First-principles data

ZnAg5 (P4/mmm) / HSE06 (remark: doubtful: it includes the strain energy of another functional's geometry) / heat of formation -0.02 eV atom⁻¹
In6P3AsSb2 (P3m1), -1% uniaxial strain along [1-100] / r2SCAN / cell volume per atom 29.1 Å3/atom
orthorhombic BaMg₂O₃ (Immm) / TASK / computed direct band gap 5.086 eV
MgZnO2 (R3m) / LDA / cell volume per atom 11.4 Å3/atom
rhombohedral Ga₃InO₆ (R-3) / PBEsol / lowest zone-center optical phonon frequency (negative if imaginary) 107.6 1/cm / isotropic average of the lattice thermal conductivity tensor at 300 K 6.027 W/m·K / basal-plane (⊥ c) lattice thermal conductivity at T = 300 K 6.625 W/m·K / average κ_L at 300 K (isotopically pure) 6.037 W/m·K
tetragonal Co₂CuO₄Sr (P4/mmm) / HSE06 (remark: doubtful: the cell isn't fully relaxed) / computed E_gap 1.59 eV
trigonal CsIO₆Pd (P312) / r2SCAN / conduction-band effective mass 2.12 m0
monoclinic Be₂Li₃NaS₄ (Cm) / DSH / computed E_gap 5.99 eV
1T-hafnium diselenide, uniaxial strain ε = +1.6% along [1-100] / rVV10 (remark: without LO-TO splitting) / top zone-centre optical mode 203 1/cm
tetragonal Cs₂F₅NbO (I4mm) / r2SCAN / mass density 4.007 g/cm3 / mean nearest-neighbour distance 2.200 angstrom / cell parameter a 6.326 angstrom / cell length c 9.729 angstrom / Nb-site bond distance averaged over the first neighbor shell 1.757 angstrom
BaAu2GaIn (F222) / vdW-DF3-opt1 / near-Fermi-level density of states (DOS, window half-width ≈ 0.4 eV) 0.554 states/eV per atom
tetragonal strontium aluminum niobate (Sr₂AlNbO₆) (I4/m), uniaxial strain ε = -1.2% along [110] / r2SCAN (remark: doubtful) / low-frequency dielectric constant 25.3 [experiment: unstrained Sr2AlNbO6 (Fm-3m): static permittivity = 25 (ceramic, microwave frequency)]
rhombohedral Ag₃K₃P₂ (R-3m) / DD-r2SCANH+SOC / computed E_gap 2.12 eV
Ti2Ta2SeS (Imma) / r2SCAN+D3(BJ) / heat of formation -0.98 eV atom⁻¹
monoclinic MoSTe (C2/m), with the lattice vectors of HfSTe / rVV10 (remark: without LO-TO splitting) / top zone-centre optical mode 257 1/cm
orthorhombic Au₂GaSnSr (Imm2) / r2SCAN / near-Fermi-level density of states (DOS, window half-width ≈ 0.2 eV) 0.444 states/eV per atom / VRH shear modulus G 17.85 GPa / E_Hill 48.99 GPa / Poisson's ratio (Voigt–Reuss–Hill average) 0.372 / aggregate compressional wave velocity V_P 3.018 km s⁻¹ / v_t (polycrystal) 1.363 km s⁻¹